Calculated properties

[RPBE//rev-vdW-DF2] reaction CH₂CHC(O)CHCCHC* + O* → CHCHC(O)CHCCHC* + OH* on the Ru(0001) surface (remark: not checked against measurements): reaction energy with each species adsorbed separately = 0.49 eV